First-principles data

MACE-MPA-0 (machine-learned potential) predicts that Sn$_{3}$TiMg$_{2}$O$_{10}$ (space group Cm) (+0.75% biaxial strain parallel to (001)) has a strain energy per atom of 1.346 meV atom⁻¹ and an average of the two in-plane principal stresses (tension taken as positive) of 2.180 GPa.